Calculated properties

α-Al$_2$O$_3$ in R$\bar{3}$c, No. 167, osmium at the aluminum position, charge +3, spin 1, about C1 symmetry, nucleus: Al with 6 O at 1.79 to 2.10 Å, 2.92 Å from the atom with the most spin by r2SCAN on HSE06 geometries => quadrupole coupling eQVzz/h of ²⁷Al -4.11 MHz, net spin on the atom (in its Voronoi cell) 0.005 electrons
wurtzite AlN in P6$_3$mc, No. 186, lithium at the aluminum position paired with beryllium at the aluminum position, charge -1, spin 1, about C1 symmetry, nucleus: Al with 4 N at 1.87 to 1.91 Å, 4.58 Å from the atom with the most spin by DD-PBE0 on HSE06 geometries => quadrupole coupling eQVzz/h of ²⁷Al 5.39 MHz, net spin on the atom (in its Voronoi cell) -0.003 electrons